crystal; case; method; remark; kinetic energy of the reflected Xe [eV]; share of its energy that the reflected Xe keeps [%]; exit angle of the reflected Xe (from the normal) [degrees]; scattering angle of the reflected Xe (from its incident direction) [degrees]
clean (110)-oriented tungsten surface; one impact of a neutral 25 eV Xe atom, incident along the normal, on a line that passes 0.87 Å from W at the top and 0.84 Å from W 2.1 Å below the top, slab at 0 K; r²SCAN molecular dynamics; one trajectory, not a mean; 5.15; 20.6; 26; 154